Simulation summary

Li2B3O4F3 (P2_12_12_1); r2SCAN; shear modulus: 19.2 GPa; Young's modulus: 48.6 GPa; Poisson ratio: 0.26; density: 2.13 g/cm³; hydrostatic bulk modulus: 26.0 GPa; universal anisotropy index: 2.5
Sc5Mo2 (I4/mmm); r2SCAN; formation energy: 0.05 eV per atom
PbZnCa (P6_3mc); r2SCAN; quadrupole coupling size (Zn): 6.99 MHz; highest NQR line (Zn): 2.10 MHz; field gradient Vzz (Pb): 8.47 ×10²¹ V/m²; field gradient's asymmetry (Pb): 0.00
UInTlCl6 (P-31c); r2SCAN+U; mean Bader charge (Tl): 0.81 e; mean Bader charge (In): 0.83 e; mean Bader charge (U): 2.43 e; mean Bader charge (Cl): -0.68 e